Simulation summary

Compound, System, Functional, Remark, Result
pair of neutral Zn and Lu atoms in vacuum, "lowest-energy electronic solution found, classical scattering integral over the repulsive part of the pair potential, energy as ECM", scalar-relativistic ωB97M-V, not checked against measurements, momentum-transfer cross section at 100 eV 4.34 Å²; momentum-transfer cross section at 300 eV 2.75 Å²; momentum-transfer cross section at 1000 eV 1.58 Å²; momentum-transfer cross section at 3000 eV 0.890 Å²
Ru(10-11) with one Ru atom 0.3 Å below the surface replaced by Cl, optimized geometry has Cl off its nominal site, rev-vdW-DF2, this method missed its lab check on pure metals, "substitution energy ΔE_sub (Cl source: HCl gas minus 0.5 H2, Ru sink: solid Ru) -0.45 eV; impurity segregation energy, E(this site) − E(same site type 4.4 Å deep) -4.76 eV"
formation of dmap* and SiH2* from SiH2OCH(CH2N(CH3)2)(CH3)* on the NiSi(111) surface terminated by Ni and Si, dmap: 1-dimethylamino-2-propoxide, RPBE//rev-vdW-DF2, not checked against measurements, reaction energy with each species adsorbed separately -0.74 eV
pair of neutral B and Ga atoms in vacuum, lowest-energy electronic solution found, scalar-relativistic r²SCAN, -, HOMO eigenvalue at an interatomic distance of 1.4 Å -5.84 eV; HOMO eigenvalue at an interatomic distance of 1.5 Å -5.98 eV; HOMO eigenvalue at an interatomic distance of 1.6 Å -5.87 eV; HOMO eigenvalue at an interatomic distance of 1.8 Å -5.45 eV
"t-ZrO2 (100) slab in vacuum (P42/nmc, 16 cation layers)", "clean slab, indexed to a 3.6 × 3.6 × 5.2 Å bulk cell", r²SCAN+rVV10, this method missed its lab check, "(d_1,2 − d_bulk)/d_bulk for cation planes numbered from the surface (mean over both sides of the slab) -32.8 %; (d_2,3 − d_bulk)/d_bulk for cation planes numbered from the surface (mean over both sides of the slab) 31.8 %; (d_3,4 − d_bulk)/d_bulk for cation planes numbered from the surface (mean over both sides of the slab) -17.0 %; (d_4,5 − d_bulk)/d_bulk for cation planes numbered from the surface (mean over both sides of the slab) 12.4 %; (d_5,6 − d_bulk)/d_bulk for cation planes numbered from the surface (mean over both sides of the slab) -7.4 %; (d_6,7 − d_bulk)/d_bulk for cation planes numbered from the surface (mean over both sides of the slab) 5.2 %"
the reactant complex of the gas-phase reaction Al(CH3)3 + Si(O)(OSiH3)3 → Al(CH2)(CH3)2 + Si(OH)(OSiH3)3, "doublet; second reactant: a molecular model of a non-bridging oxygen, which is an Si-O radical; surface modeled: silica", r²SCAN-D4//ωB97X-D3(BJ), not checked against measurements, relative enthalpy ΔH at 298 K (isolated reactants taken as zero) -286.8 kJ/mol
[Ni(H2O)6]²⁺(aq) + NH3(aq) ⇌ [Ni(NH3)(H2O)5]²⁺(aq) + H2O, -, PBE0-D3(BJ)/SMD//B3LYP-D4 with no outer waters, the same calculation in ωB97M-V/SMD missed its lab check; the method's mean absolute error on like measurements is 8.8 log units, decadic logarithm of the complexation constant at 25 °C 7.5
a-InGaZnO4 obtained at a quenching rate of 270 K ps⁻¹, "O atom (bonded to 1 In, 1 Ga and 2 Zn; 3.59 Å from the defect) at an O vacancy (charge 0; the missing O was bonded to 2 In and 1 Ga; nearest metals In at 1.7 Å, In at 2.1 Å, Ga at 2.4 Å, Ga at 3.1 Å and Ga at 3.4 Å)", r2SCAN meta-GGA, not checked against measurements; a learned potential made the glass; the structure isn't a minimum in HSE06; with the core hole its sign may differ, "initial-state ΔBE(O 1s) vs. the O mean in the defect-free film -0.26 eV; O 1s BE shift (initial state only, same atom, defective minus pristine) 0.01 eV"
the gas-phase ligand exchange NbI5 + Si2H6 → NbHI4 + SiH3SiH2I, -, PW6B95-D3(BJ)//ωB97X-D3(BJ), not checked against measurements, molar reaction enthalpy ΔrH at T = 298 K 12.4 kJ/mol
a-In2O3:H_i, average over sites, HSE06 hybrid DFT, "a learned potential made the glass; not checked against measurements; some of its traps are shallow in r2SCAN, and may ionise in a larger cell", energy change from the hydride to a hydroxyl with two neighboring trapped electrons at charge -1 -0.68 eV
cyclo[CH2CH2CHCHCH] adsorbed on Al-terminated Al3Ti(110), -, rev-vdW-DF2, -, adsorbate net charge from Bader charge analysis -0.81 e; work function change upon adsorption at one adsorbate per 1.4 nm² -0.27 eV; maximum harmonic vibrational wavenumber of the adsorbate 3072 cm-1
the reaction Rh(CH3C(O)CHC(CH2)O)(acac)2* → Rh(acac)2* + CH3C(O)CHC(CH2)O* on Rh(111) precovered with 15.9 Si per nm², "1.57 nm² cell, acac: acetylacetonate", rev-vdW-DF2, this method puts whole depositions too far uphill, reaction energy with each species adsorbed separately -2.04 eV